Calculations on interstitial hydrogen in amorphous indium tin zinc oxide (In:Sn:Zn = 1:1:1) (charge -1, as a hydroxyl whose O is bonded to Zn at 2.14 Å, Sn at 2.19 Å, In at 2.24 Å, with the next O 2.44 Å from H) with DFT (r2SCAN) (remark: a learned potential made the glass; this method's wavenumbers just missed their lab check) yield a harmonic O-H stretch wavenumber of 3682 cm-1, a O-H bond length of 0.969 Å and a Bader charge of H of 0.58 e.